DFT results

1. Bi5Pd3Sr2 [Ibam]: r²SCAN+rVV10, with independent particles film's extinction coefficient k at 193 nm 1.91, film's refractive index n at 193 nm 1.21
2. Ba2Hg3Tl3 [P-6m2]: r²SCAN, with independent particles film's extinction coefficient k at 193 nm 1.35, film's refractive index n at 193 nm 0.67, thickness for an optical density of 3 at 193 nm 86 nm
3. C6Te2F12 [P21/c]: r²SCAN with the gap of HSE06, with independent particles film's extinction coefficient k at 193 nm 0.21, film's refractive index n at 193 nm 2.41
4. RuAl2 [I4/mmm]: r²SCAN, with independent particles film's extinction coefficient k at 193 nm 2.55, film's refractive index n at 193 nm 2.31, thickness for an optical density of 3 at 193 nm 40 nm